Simulation summary

ordered Hf0.5Zr0.5Ga (C2), neutral oxygen interstitial (O_i), supercell size: 32 atoms; PBEsol; density of states within about 0.4 eV of the Fermi level: 0.507 states/eV per atom
CmPd3 (Pm-3m), neutral palladium monovacancy (V_Pd), supercell size: 32 atoms; PBEsol (remark: doubtful); density of states within about 0.4 eV of the Fermi level: 0.576 states/eV per atom
Sn2ZrSc3 (P-4m2), substitutional hafnium on the zirconium site (Hf_Zr), substitution level 1/4; vdW-DF2; density of states within about 0.4 eV of the Fermi level: 0.877 states/eV per atom
Rh3La2Ge (R-3m), neutral antisite rhodium on the germanium sublattice (Rh_Ge), supercell size: 24 atoms; r2SCAN; density of states within about 0.4 eV of the Fermi level: 0.489 states/eV per atom
TiZr3Hf3N7 (I4mm); r2SCAN; density of states within about 0.4 eV of the Fermi level: 0.336 states/eV per atom
CrTa3 (P4/mmm), neutral boron interstitial (B_i), supercell size: 32 atoms; r2SCAN; density of states within about 0.4 eV of the Fermi level: 1.010 states/eV per atom
TiNbAl4 (Pm); r2SCAN; density of states within about 0.4 eV of the Fermi level: 0.402 states/eV per atom
ZnSc4N3 (P63/mmc); optB88-vdW; density of states within about 0.4 eV of the Fermi level: 0.409 states/eV per atom
ordered In0.5Ga0.5Sb (R3m); LDA; density of states within about 0.4 eV of the Fermi level: 0.076 states/eV per atom
Zn4NiSc (Pmma), substitutional tantalum on the scandium site (Ta_Sc), substitution level 1/4; optB88-vdW; density of states within about 0.4 eV of the Fermi level: 0.469 states/eV per atom
RePuB2 (Pnma); LDA; density of states within about 0.4 eV of the Fermi level: 1.450 states/eV per atom; largest spin moment on one atom: 3.892 μB
Ag2V3 (I4/mmm), substitutional iron on the vanadium site (Fe_V) (8-fold site), substitution level 1/15; r2SCAN; density of states within about 0.4 eV of the Fermi level: 0.905 states/eV per atom